DFT-LDA gives a (010)-oriented surface of SnSi2Ge3 (Imm2, #44) (6.1 Å film, hydrogen-capped) (remark: doubtful: it includes the strain energy of another functional's geometry) a surface energy γ relative to the bulk crystal and gas-phase H2 of 0.090 J m-2.

SevenNet-l3i5 (machine-learned potential) predicts that Pd2GeSi (Pmn21, #31) has a lowest optical phonon frequency at Γ (imaginary shown as negative) of 62.16 cm-1.

r²SCAN gives the Te_{As} defect (site 3 of 3) in In3Al4P4As3 (Cm, #8) (1 in 9) (remark: doubtful) a total magnetization of the cell of 0.199 μ_B and a largest atomic spin magnetic moment of 0.012 μ_B.

rev-vdW-DF2 gives the neutral V_{Mo} defect (site 2 of 2) in Mo2Ta2S7Se (P3m1, #156) (36-atom cell, from the pure elements) (remark: doubtful: it includes the strain energy of another functional's geometry) a formation energy E_f of 6.07 eV.

WC gives monoclinic Li2ZrO3 (C2/c, #15) (remark: doubtful: it includes the strain energy of another functional's geometry) a ΔEf of -2.80 eV/atom. As measured, Li2ZrO3 (C2/c) has a formation enthalpy of -1760.2 kJ/mol (298.15 K).

PBE+D3(BJ) predicts that a sheet of Sn5S9Se (Cm) (1 layer) has a cleavage energy Ecl of 0.33 J m-2.

GGA-PBE predicts that a (010)-oriented surface of InGaAsSb (Pmm2, #25) (11.0 Å film) has an IP of 4.40 eV.

r²SCAN gives a (110)-oriented surface of chalcopyrite LiGaSe2 (8.3 Å film) an electron affinity (EA) of 3.45 eV.

GGA-PBEsol gives a (10-10) thin film of Hf (about 11 Å thick, with W for the outermost Hf) a work function Φ of 4.71 eV.

PET-MAD-S 1.6 (machine-learned potential) predicts that a (100)-oriented surface of Ag (C2/m, #12) (7.3 Å film) has a specific surface energy of 1.11 J m-2. As measured, Ag (Fm-3m) has a mean surface energy of 1.12 J/m² (at the melting point).

GGA-PBE gives a sheet of WMoTeSe3 (remark: doubtful: it includes the strain energy of another functional's geometry) a mixing energy relative to isostructural WMoTe4 and WMoSe4 sheets of 9.390 meV atom⁻¹.

PBE0@PBE gives the (0001) surface of GaInO3 (R-3) (14.1 Å film) a theoretical bandgap energy of 4.06 eV. Measurements on bulk GaInO3 (β-Ga2O3 type, C2/m) find a band gap of 3.3 eV (approximate).

r2SCAN+rVV10 gives a freestanding sheet of Sb4Se3Te3 (Cm, #8) (1 layer) (remark: doubtful: it includes the strain energy of another functional's geometry) a ΔEf of -0.12 eV/atom.

MACE-MPA-0 (machine-learned potential) predicts that Y3Au2 (P4/mbm, #127) has a ΔEf of -0.71 eV/atom.

GGA-PBEsol gives the neutral La_{Ga} defect (next to 6 La and 3 Mg) in MgLaGa (P31m, #157) (27-atom cell) a density of states N(E) averaged over approximately EF ± 0.4 eV of 0.687 states/eV per atom.

WC gives CoNiAl2 (P4/mmm, #123) a density of states N(E) averaged over approximately EF ± 0.2 eV of 0.517 states/eV per atom, an average electron speed at the Fermi level of 4.425 10⁵ m/s, a spin polarization P close to the Fermi level of 16.98 % and a largest atomic spin magnetic moment of 0.501 μ_B.

GGA-PBE gives Cd substituting for Bi (3-fold site) in Bi2InGaO6 (R3) (1 in 6) a lattice parameter a of 5.686 Å, an average distance from the dopant site to its 3 nearest neighbors of 2.223 Å and a relative change in volume per atom of -2.053 %.

WC predicts that the (001) surface of rock-salt YSb (Fm-3m) (15.3 Å film) (remark: doubtful: it includes the strain energy of another functional's geometry) has a specific surface energy of 0.64 J m-2.

PBE+D3(BJ) predicts that NbSe2 (P63/mmc, #194) has a density of states N(E) averaged over approximately EF ± 0.2 eV of 0.856 states/eV per atom.

BLYP predicts that the neutral W_{Mo} defect in a sheet of WMoS4 (36-atom cell) has an electron affinity (EA) of 3.89 eV.

r²SCAN gives HfZrN2 (P4/mmm, #123) a bulk modulus B of 277 GPa.

Stillinger-Weber (force field) gives Hg4Te3Se (P-43m, #215) a polycrystalline shear modulus in the Voigt-Reuss-Hill approximation of 15.23 GPa, an E_VRH of 41.01 GPa, a highest Γ-point phonon frequency of the simulation cell of 198.0 cm-1, an energy relative to the composition-weighted average of HgTe and HgSe in their F-43m forms of 5.745 meV atom⁻¹, a ν_VRH of 0.346 and a longitudinal sound velocity vl (polycrystalline) of 2.820 km s⁻¹.

GGA-PBE gives a (001)-oriented surface of HfZrO4 (P21/c, #14) (10.7 Å film) a theoretical smallest direct gap of 3.631 eV.

GGA-PBE gives the neutral V_{Te} defect (site 3 of 4) in BiSbSeTe2 (P1, #1) (30-atom cell, from the pure elements) (remark: doubtful: it includes the strain energy of another functional's geometry) a formation energy E_f of 1.13 eV.